r2SCAN+rVV10 run on Co_n (n = 5) on an α-cristobalite SiO2(101) slab carrying 4.9 surface NH2 groups/nm², most favorable stacked or standing-up configuration (remark: may include a change of the surface itself; the surface is metastable, as it has a lower form) finished: shortest Co-Co bond length in the cluster = 2.27 angstrom, shortest adsorbate–N(surface) distance = 2.06 angstrom, sum of the Bader charges of the cluster atoms = -0.06 e, net Hirshfeld spin moment of the cluster = 10.8 Bohr magnetons, adhesion energy relative to the free cluster frozen in its supported geometry (positive = bound) = 2.25 eV